* amorphous SiO₂ film surface with an areal OH density of 4.1/nm², reaction Hacac → acac* + H* (by O-H scission, opening one of the surface's Si-O bonds; Hacac = acetylacetone (enol)), 1.45 nm² supercell, gas pressure 10 Pa: transition-state theory on ωB97M-V//r²SCAN+rVV10 (remark: r2SCAN+rVV10 missed its lab check on sticking probabilities; one patch of a glass that a learned potential made; the product can fall back, so it assumes a further step that takes 1 s; the slab has a lower form; with estimated vibrations) log10 of the net rate per site in s⁻¹, ignoring competing reactions (150 °C) -5.0, log10 of the net rate per site in s⁻¹, ignoring competing reactions (250 °C) -5.0, log10 of the net rate per site in s⁻¹, ignoring competing reactions (350 °C) -6.5, log10 of the net rate per site in s⁻¹, ignoring competing reactions (450 °C) -7.7